DFT results

ωB97M-V/SMD//B3LYP-D4 run on aqueous-phase Zn–O bond scission by HF in the Zn(OH)(H2O)2–OSn(OH)3 cluster model of In-, Ga-, Zn- or Sn-based oxides (IGZO, ITO, etc.), 3 additional explicit H₂O, etchant at 1 mol L⁻¹, path starting with binding of the new group at the metal center (remark: this method missed its lab check; the metal has fewer neighbors than in many solids, so may react far more easily than its film; the metal may hold too few waters; ωB97M-V's barriers on metals are below measured ones; forms with a further bridge, which can be much lower, were left out) finished: gas-phase electronic contribution to ΔG‡ at 25 °C = 63.7 kJ/mol, implicit solvation term in ΔG‡ (25 °C) = -29.1 kJ/mol, zero-point correction to the Gibbs free energy barrier at 25 °C = 4.0 kJ/mol, ΔH_therm contribution to ΔG‡(25 °C) = -3.2 kJ/mol, entropy term (-TΔS) of the free energy barrier at 25 °C = 7.2 kJ/mol
ωB97M-V/SMD//B3LYP-D4 run on Si–O bond-breaking reaction in H3PO4-assisted aqueous hydrolysis of a low-k organosilicate, modeled by the Si(OSiH3)(CH3)2-OSiH3 cluster, extra explicit H2O: 3, etchant: 1 mol/L, pathway: direct, no adduct (remark: this method missed its lab check) finished: gas-phase electronic contribution to ΔG‡ at 25 °C = 57.7 kJ/mol, implicit solvation term in ΔG‡ (25 °C) = -13.9 kJ/mol, zero-point correction to the Gibbs free energy barrier at 25 °C = 1.2 kJ/mol, ΔH_therm contribution to ΔG‡(25 °C) = -0.5 kJ/mol, entropy term (-TΔS) of the free energy barrier at 25 °C = 58.3 kJ/mol
ωB97M-V/SMD//B3LYP-D4 run on aqueous Si(OSiH3)3-OH + HF reaction (Si–O cleavage, SiO2 cluster model), 3 added explicit waters, c(etchant) = 1 mol/L, along the associative path (remark: this method missed its lab check) finished: gas-phase electronic contribution to ΔG‡ at 25 °C = -0.4 kJ/mol, implicit solvation term in ΔG‡ (25 °C) = -9.6 kJ/mol, zero-point correction to the Gibbs free energy barrier at 25 °C = 9.8 kJ/mol, ΔH_therm contribution to ΔG‡(25 °C) = -3.9 kJ/mol, entropy term (-TΔS) of the free energy barrier at 25 °C = 63.3 kJ/mol
ωB97M-V/SMD//B3LYP-D4 run on H3O⁺-assisted Si–O bond cleavage by HF in the low-k organosilicate cluster model Si(OSiH3)(CH3)2-OSiH3 in aqueous solution, explicit solvation by 3 extra waters, 1 molar etchant in preassociated form, direct channel, not via an adduct (remark: this method missed its lab check) finished: gas-phase electronic contribution to ΔG‡ at 25 °C = 14.3 kJ/mol, implicit solvation term in ΔG‡ (25 °C) = -0.9 kJ/mol, zero-point correction to the Gibbs free energy barrier at 25 °C = 7.2 kJ/mol, ΔH_therm contribution to ΔG‡(25 °C) = -0.4 kJ/mol, entropy term (-TΔS) of the free energy barrier at 25 °C = 57.7 kJ/mol
ωB97M-V/SMD//B3LYP-D4 run on rupture of the Zr–N linkage of Zr(OH)3-NH2, a molecular model of the oxidised zirconium nitride surface, by the F⁻ anion in aqueous medium, 3 additional explicit H₂O, etchant at 1 mol L⁻¹, path starting with binding of the new group at the metal center (remark: this method missed its lab check; the metal has fewer neighbors than in many solids, so may react far more easily than its film; the metal may hold too few waters; ωB97M-V's barriers on metals are below measured ones) finished: gas-phase electronic contribution to ΔG‡ at 25 °C = 9.9 kJ/mol, implicit solvation term in ΔG‡ (25 °C) = 24.2 kJ/mol, zero-point correction to the Gibbs free energy barrier at 25 °C = 2.2 kJ/mol, ΔH_therm contribution to ΔG‡(25 °C) = -2.9 kJ/mol, entropy term (-TΔS) of the free energy barrier at 25 °C = 5.6 kJ/mol
ωB97M-V/SMD//B3LYP-D4 run on aqueous cleavage of the Ge-Ge bond of GeH3-GeH3 (a cluster model of germanium) by OH⁻, extra explicit H2O: 3, etchant: 1 mol/L, pathway: direct, no adduct (remark: this method missed its lab check; ωB97M-V's barriers for Ge and SiGe are far above those from measured etch rates) finished: gas-phase electronic contribution to ΔG‡ at 25 °C = -1.5 kJ/mol, implicit solvation term in ΔG‡ (25 °C) = 64.0 kJ/mol, zero-point correction to the Gibbs free energy barrier at 25 °C = -4.1 kJ/mol, ΔH_therm contribution to ΔG‡(25 °C) = -0.1 kJ/mol, entropy term (-TΔS) of the free energy barrier at 25 °C = 46.5 kJ/mol
ωB97M-V/SMD//B3LYP-D4 run on Ge–Ge oxidation by H2O2(aq) in the GeH(OH)2-GeH3 cluster model of Ge, stepwise oxidative pathway, 1 M etchant, 3 added explicit waters (remark: this method missed its lab check; a lower path may exist; ωB97M-V's barriers for Ge and SiGe are far above those from measured etch rates) finished: gas-phase electronic contribution to ΔG‡ at 25 °C = -12.1 kJ/mol, implicit solvation term in ΔG‡ (25 °C) = 92.0 kJ/mol, zero-point correction to the Gibbs free energy barrier at 25 °C = 2.5 kJ/mol, ΔH_therm contribution to ΔG‡(25 °C) = -3.5 kJ/mol, entropy term (-TΔS) of the free energy barrier at 25 °C = 60.5 kJ/mol
ωB97M-V/SMD//B3LYP-D4 run on W–O bond cleavage in WO2(OH)-OWO2OH (a cluster model of WO3) by OH⁻ in aqueous solution, microsolvated by 4 additional H2O, c(etchant) = 1 mol/L, bond hydrolysis (remark: this method missed its lab check; the metal has fewer neighbors than in many solids, so may react far more easily than its film; the metal may hold too few waters; ωB97M-V's barriers on metals are below measured ones; forms with a further bridge, which can be much lower, were left out) finished: gas-phase electronic contribution to ΔG‡ at 25 °C = 35.0 kJ/mol, implicit solvation term in ΔG‡ (25 °C) = 27.7 kJ/mol, zero-point correction to the Gibbs free energy barrier at 25 °C = -7.0 kJ/mol, ΔH_therm contribution to ΔG‡(25 °C) = -3.5 kJ/mol, entropy term (-TΔS) of the free energy barrier at 25 °C = 2.8 kJ/mol
ωB97M-V/SMD//B3LYP-D4 run on combined attack of H3PO4(aq) and H3O⁺(aq) that cleaves the Si–N bond in silicon nitride modeled as the cluster Si(OH)3-NHSiH3, associative route in 1 M pre-associated etchant with 3 extra explicit solvent waters (remark: this method missed its lab check; ωB97M-V's Si-N barriers are far below those from measured etch rates) finished: gas-phase electronic contribution to ΔG‡ at 25 °C = -55.6 kJ/mol, implicit solvation term in ΔG‡ (25 °C) = 14.9 kJ/mol, zero-point correction to the Gibbs free energy barrier at 25 °C = 15.1 kJ/mol, ΔH_therm contribution to ΔG‡(25 °C) = -3.3 kJ/mol, entropy term (-TΔS) of the free energy barrier at 25 °C = 61.1 kJ/mol
ωB97M-V/SMD//B3LYP-D4 run on SiH(GeH3)(SiH3)-SiH3 + HF reaction in water (Si-Si cleavage, SiGe cluster model), 3 added explicit waters, c(etchant) = 1 mol/L, along the associative path (remark: this method missed its lab check) finished: gas-phase electronic contribution to ΔG‡ at 25 °C = 126.1 kJ/mol, implicit solvation term in ΔG‡ (25 °C) = -44.2 kJ/mol, zero-point correction to the Gibbs free energy barrier at 25 °C = -6.9 kJ/mol, ΔH_therm contribution to ΔG‡(25 °C) = 4.1 kJ/mol, entropy term (-TΔS) of the free energy barrier at 25 °C = 41.9 kJ/mol
ωB97M-V/SMD//B3LYP-D4 run on NH4⁺-assisted cleavage by F⁻ of the Si–O bond in a Si(OSiH3)3-OH cluster representing SiO2 in water, associative route in 1 M pre-associated etchant with 3 extra explicit solvent waters (remark: this method missed its lab check) finished: gas-phase electronic contribution to ΔG‡ at 25 °C = -72.8 kJ/mol, implicit solvation term in ΔG‡ (25 °C) = 70.9 kJ/mol, zero-point correction to the Gibbs free energy barrier at 25 °C = 7.8 kJ/mol, ΔH_therm contribution to ΔG‡(25 °C) = -0.8 kJ/mol, entropy term (-TΔS) of the free energy barrier at 25 °C = 59.9 kJ/mol
ωB97M-V/SMD//B3LYP-D4 run on aqueous Si(OH)3-OSi(OH)3 + H2SO4 reaction (Si–O cleavage, SiO2 cluster model), associative route in 1 M pre-associated etchant with 3 extra explicit solvent waters (remark: this method missed its lab check) finished: gas-phase electronic contribution to ΔG‡ at 25 °C = -40.3 kJ/mol, implicit solvation term in ΔG‡ (25 °C) = 35.2 kJ/mol, zero-point correction to the Gibbs free energy barrier at 25 °C = 7.6 kJ/mol, ΔH_therm contribution to ΔG‡(25 °C) = -4.8 kJ/mol, entropy term (-TΔS) of the free energy barrier at 25 °C = 65.9 kJ/mol